Computed values

Formula  System  Theory  Remark  Result
Ru(0001) surface with a monolayer of hydrogen adsorbed at fcc hollow sites  O atom (bonded to O, and to Ru of the surface) of intact adsorbed O2, adsorbate coverage of 0.99 per nm²  PBEsol ΔSCF on r2SCAN+rVV10 geometries  at best metastable, as a reacted form is lower; a bond of the surface opens  E_B(O 1s) (E_F = 0, calibrated to one experimental line) 530.66 eV
amorphous InGaZnO4  O atom (neighbours Ga at 1.85 Å (which has 4 O), Ga at 1.86 Å (4 O), Zn at 2.00 Å (4 O); 2.83 Å from the defect) at an O vacancy (charge +2; the missing O was bonded to 1 In and 2 Ga; nearest metals In at 2.1 Å, Ga at 2.6 Å, Ga at 2.7 Å, Ga at 2.8 Å and Zn at 3.0 Å)  LAK ΔSCF on r2SCAN geometries  not checked against measurements; a learned potential made the glass; includes a lasting rearrangement of the glass; without the cell's charged background, about 0.2 eV higher per unit of positive charge  O 1s binding energy relative to the average for oxygen in the defect-free film 0.45 eV
gaseous AlBrI  name: bromoiodoaluminium  r2SCAN-D4//ωB97X-D3(BJ)  -  IP_ad 7.48 eV
gas-phase dissociative electron attachment e⁻ + FeCp(SiH3)(CO)2 → FeCp(SiH3)(CO)⁻ + CO  -  PBE0-D3(BJ)//ωB97X-D3(BJ)  not checked against measurements; the double hybrid and the other functionals disagree  0 K thermochemical threshold energy 0.33 eV